Calculated properties

CsRbBi2S4 (C2, no. 5), applied [100]–[010] shear of +1.2%
functional: HSE
average nearest-neighbor distance: 2.760 angstrom
min. Cs–1NN distance: 3.479 angstrom
longest Cs bond length in the first coordination shell: 3.516 angstrom

Sc3RuRh2Ga3 (P-62m)
functional: GGA-PBEsol
electrical resistivity at 300 K: 66.5 uOhm cm

TaVGe (P4/nmm, no. 129)
functional: HSE
formation energy per atom: -0.53 eV per atom

strontium zinc oxysulfide (P63mc, no. 186)
functional: mBJ
electron effective mass m*: 0.36 m0